Computed values

Calculations on monoclinic Sc3As2Se (C2/c, #15) with DFT (PBEsol) yield a formation energy of -1.55 eV per atom.

With PET-OMat-S (machine-learned potential), we obtain for cubic Nb4V4Ru4Al3Ga (P-43m, #215) a formation energy of -0.33 eV per atom.